Computed values

With r2SCAN, we obtain for a chemically disordered alloy of (Gd$_{0.25}$Ho$_{0.75}$)$_2$Ti$_2$O$_7$ (Fd$\bar{3}$m) a formation energy of -3.7 eV per atom.
Calculations on a small electron polaron in tetragonal InAsS$_4$ (I$\bar{4}$) with r2SCAN+rVV10 yield a trapping energy of 0.14 eV, a level below conduction band of 0.78 eV and a distortion energy of 0.64 eV.
With r2SCAN, we obtain for Sb in dilute solid solution in hexagonal Pd$_2$Si (remark: it replaces Si; with a chemical potential of -1.28 eV for the replaced atom) a heat of solution from its element of -0.56 eV.
With r2SCAN+rVV10, we obtain for the 1T'-TaTe$_2$ (40$\bar{1}$) surface (C2/m) (top layer Te, then Te, TaTe and Ta) a surface energy of 0.4 J/m².